Computed values

KFe2PdCl8 (C2/m) was studied in r²SCAN+U+rVV10 shifted to the HSE06 gap, where its onset of direct absorption at 10 per μm equals 1.83 eV and its efficiency of an ideal solar cell 0.5 μm thick by direct absorption equals 27.9 %.
TiMnAl (Amm2) was studied in r2SCAN, where its elastic constant (C11) equals 224 GPa, its elastic constant (C12) equals 36.2 GPa, its elastic constant (C13) equals 33.5 GPa, its elastic constant (C22) equals 226 GPa, its elastic constant (C23) equals 30.7 GPa and its elastic constant (C33) equals 219 GPa.
Within r2SCAN, Sc2MgCSb (P4/mmm) is found to have a resistivity times mean free path along worst axis of 21.2 ×10⁻¹⁶ Ω m².
CaMnB4 (Cmmm) was studied in r2SCAN, where its resistivity times mean free path along worst axis equals 84.8 ×10⁻¹⁶ Ω m².
Within r2SCAN, Ac2Ta2O7Cl2 (C2/m) is found to have an electron mass (along b) of 1.2 m_e, an electron mass (at 15° from the normal to the bc plane) of 11 m_e and an electron mass (at 15° from c) of 22 m_e.
Within r2SCAN, Ca2LaSn (P4/mmm) is found to have a formation energy of -0.5 eV per atom.
Within r2SCAN, AuZnGa (F-43m) is found to have a shear modulus of 11.8 GPa, a Young's modulus of 34.0 GPa, a Poisson ratio of 0.44, a density of 10 g/cm³, a hydrostatic bulk modulus of 98.0 GPa and a universal anisotropy index of 1.2.
Mg4AuSn (R-3m) was studied in r2SCAN, where its electrons per atom (filled shells, Au 5d) equals 9.8, its band centre from the Fermi level (filled shells, Au 5d) equals -5.08 eV, its electrons per atom (filled shells, Sn 5s) equals 1.7, its band centre from the Fermi level (filled shells, Sn 5s) equals -7.48 eV, its electrons per atom (filled shells, Sn 5p) equals 4.5 and its band centre from the Fermi level (filled shells, Sn 5p) equals -2.13 eV.